First-principles data

We ran r2SCAN+rVV10 on WIrTe4 in Pmn2_1 and found that its crystal density is 9.34 g/cm^3, its formation energy with respect to competing phases is 92 meV/atom, its E_coh is 4.47 eV per atom and its total density of states (TDOS) at E_F is 0.04 per eV per atom. When NiAcC2 in Pmc2_1 is calculated with r2SCAN, the crystal density is 8.56 g/cm^3, the formation energy with respect to competing phases is 4 meV/atom, the E_coh is 6.09 eV per atom and the total density of states (TDOS) at E_F is 0.48 per eV per atom. We ran r2SCAN, harmonic on AlTlRh2 in P4/mmm and found that its minimum optical phonon frequency at q = 0 (r2SCAN, imaginary given as negative) is 78 cm⁻¹, its highest Γ-point phonon frequency without LO-TO splitting (r2SCAN) is 331 cm⁻¹, its lowest cell-doubling phonon frequency (r2SCAN, negative if imaginary) is 42 cm⁻¹, its r2SCAN imaginary soft-mode frequency (most negative value, 0 if none) is 0 cm⁻¹, its upper limit of the r2SCAN phonon spectrum is 352 cm⁻¹ and its centre of gravity of the r²SCAN vibrational density of states is 164 cm⁻¹. We ran r2SCAN on ZnTi4N2 in Cmcm and found that its ΔE_f is -1.28 eV per atom.